gas-phase ligand exchange Ir(EtCp)(chd) + Al(CH3)3 → Ir(CH3)(chd) + Al(EtCp)(CH3)2, chd: 1,3-cyclohexadiene by ωB97M-V//ωB97X-D3(BJ) (remark: not checked against measurements) => enthalpy of the singlet transition state for step 1 of 2 relative to the separated reactants at 298 K 90.3 kJ/mol
interstitially incorporated Ru in amorphous Si₂N₂O, charge +1, Fermi level at mid-gap, mean over cells' lowest sites by PBEsol on r2SCAN geometries (remark: not checked against measurements; a learned potential made the glass; the guest binds to a flaw of the glass in some cells; the glass settled further in some cells) => solution energy referenced to bulk Ru 3.67 eV, dissolution energy with respect to a free Ru atom -4.10 eV
C2H5SH adsorbed on bare Ru(0001), coverage 0.99 per nm², intact by rev-vdW-DF2 (remark: at best metastable, as a reacted form is lower in r2SCAN+rVV10) => d_min(S_ads-Ru_surf) 2.32 Å
Zr adatom on CrB-structured ZrSi(010) with Si termination, ideal cut, lowest-energy termination by r2SCAN (remark: this method missed its lab check on pure metals' adatoms; uses lower magnetic states in which it wasn't relaxed) => migration barrier parallel to [001] 0.30 eV, Arrhenius activation energy for diffusion (formation + migration) in direction [001], stoichiometric material at 300 °C 2.93 eV, E_m⊥, migration barrier perpendicular to the [001] direction 0.17 eV, diffusion activation energy Q = E_f + E_m across [001], stoichiometric crystal at 300 °C 2.80 eV
wurtzite Ga₀.₇₅Sc₀.₂₅N containing 4.17 at.% yttrium relative to total cations, stress-free, one quasi-random Ga34Sc12Y2N48 cell by LDA (remark: not checked against measurements) => low-frequency dielectric constant for E ⊥ c, clamped cell 10.96, ε_33^S (static) 13.51
reactant complex of the gas-phase abstraction Ru(EtCp)(dmpd) + H → Ru(cyclo[C(CH2CH2)CHCHCHCH])(dmpd) + H2, doublet; dmpd: 2,4-dimethylpentadienyl by r2SCAN-D4//ωB97X-D3(BJ) (remark: not checked against measurements) => H − H(separated reactants) at 298 K -87.0 kJ/mol
the gas-phase reaction BH2Br → BHBr + H by rev-vdW-DF2//PBE0-D3(BJ) (remark: not checked against measurements) => heat of reaction, ΔH, at 298 K 427.7 kJ/mol
Er-substituted polar orthorhombic Hf₀.₅Zr₀.₅O₂ with Er on 6.25% of cation sites and 1.56% of the O sites vacant to compensate it, (001) film at 0% biaxial strain, one quasi-random Hf15Zr15Er2O63 cell by LDA (remark: not checked against measurements; 4f levels left out) => calculated band gap (counting any defect levels) 3.35 eV